DFT results

r2SCAN+rVV10 run on SmInSnBr6 (P312) finished: m_n* parallel to the (001) plane = 2.5 m_0, electron effective mass along c = 1.5 m_0
r2SCAN+U run on Fe7O8 (P-1) finished: electron effective mass along the b axis = 5.5 m_0
r2SCAN+rVV10 run on Rb2GdErS4 (P-3m1) finished: m_n* parallel to the (001) plane = 0.59 m_0, electron effective mass along c = 0.96 m_0
r²SCAN run on PrZr3F15 (R3m) finished: m_n* parallel to the (001) plane = 20 m_0, electron effective mass along c = 22 m_0